| Crystal | Space group | System | experiment | Theory | Remark | Highest phonon wavenumber at q = 0 (without LO–TO splitting) [cm⁻¹] |
|---|---|---|---|---|---|---|
| Cd3PbS2Te2 | Pm | - | - | MACE-MPA-0 (machine-learned potential) | without LO-TO splitting | 229 |
| CuAg | Pmma | - | - | EAM (force field) | without LO-TO splitting | 204 |
| rock-salt NbC | Fm-3m | - | zone-centre TO phonon 17 THz (zone-centre optical mode, TO and LO not distinguished) | DFT-PBEsol | without LO-TO splitting | 544 |
| Ni3In2Sn3 | R-3m | - | - | DFT (LDA) | without LO-TO splitting | 276 |
| PbCdSTe | R3m | - | - | MACE-MPA-0 (machine-learned potential) | without LO-TO splitting | 228 |
| C8H8N2O2 | C2/c | external pressure of 1.5 GPa | - | HSE06+D3(BJ) | without LO-TO splitting | 3267 |
| Ga2B4AsSb5 | Pmm2 | - | - | DFT-PBEsol | without LO-TO splitting | 591 |
| C8H9NSe | P-1 | at 1.5 GPa | - | r2SCAN+D3(BJ) | without LO-TO splitting | 3275 |
| LaSc5SiSe3S2 | Cm | - | - | PET-OMat-S (machine-learned potential) | without LO-TO splitting | 365 |
| LiLaPt2Al2 | P-3m1 | - | - | hybrid DFT (HSE06) | without LO-TO splitting | 411 |
| AgSc2AsSe2 | I-4m2 | - | - | PET-OMat-S (machine-learned potential) | without LO-TO splitting | 265 |
| NbAlW2Ru4Co8 | I4mm | - | - | SevenNet-l3i5 (machine-learned potential) | without LO-TO splitting | 346 |
| MgMnTeO6 | P312 | - | - | PET-OMat-S (machine-learned potential) | not the ground state; without LO-TO splitting | 658 |
| TaFe4Hg | F-43m | - | - | MACE-MPA-0 (machine-learned potential) | without LO-TO splitting | 256 |
| NbHf2TaSi4 | Pmmm | - | - | PET-OMAD-S (machine-learned potential) | without LO-TO splitting | 370 |
| Mg5Pd4Co | P4/mmm | - | - | EAM (force field) | without LO-TO splitting | 339 |
| TiNiSi2 | Pmmm | same cell size and shape as TiPtSi2 | - | PET-OMat-S (machine-learned potential) | doubtful: it relaxed to a cell whose proportions differ from the given one's by over 8%; without LO-TO splitting | 341 |
| Cu2HgSnSe4 | I-4 | - | - | PET-MAD-S 1.6 (machine-learned potential) | without LO-TO splitting | 204 |
| MnC4N6 | P42/mnm | - | - | DFT-PBEsol | not the ground state; without LO-TO splitting | 2308 |
| K2HgSiTe4 | I-42m | - | - | DFT-PBEsol | without LO-TO splitting | 332 |
| Al5P3As2 | C2 | - | - | MACE-MPA-0+D3(BJ) (machine-learned potential) | without LO-TO splitting | 420 |
| Ti10Zn8InGa | I4/mmm | - | - | DFT-PBEsol | without LO-TO splitting | 297 |
| IrSnTe4 | P2/m | - | - | rVV10 | without LO-TO splitting | 160 |
| HfGeSi2O8 | Pm | - | - | MACE-MPA-0 (machine-learned potential) | without LO-TO splitting | 871 |
| K2InGaSb2 | Cm | - | - | DFT-PBEsol | without LO-TO splitting | 186 |
| YScSb | P4/nmm | - | - | DFT-PBEsol | without LO-TO splitting | 256 |
| Sn3Cd3Se5Te | P4mm | - | - | PET-OMAD-S (machine-learned potential) | without LO-TO splitting | 164 |
| PtRhNiAl3 | P4mm | - | - | hybrid DFT (HSE06) | without LO-TO splitting | 381 |
| CaZrN2 | R-3m | same cell size and shape as SrZrN2 | - | DFT-PBEsol | without LO-TO splitting | 546 |
| Pb2HgSSe2 | I4mm | - | - | PET-OMAD-S (machine-learned potential) | without LO-TO splitting | 173 |
| Sc6Ru3Pd2 | Immm | - | - | SevenNet-l3i5 (machine-learned potential) | without LO-TO splitting | 251 |
| MgSn2CdTe4 | P2/m | - | - | PET-MAD-S 1.6 (machine-learned potential) | without LO-TO splitting | 178 |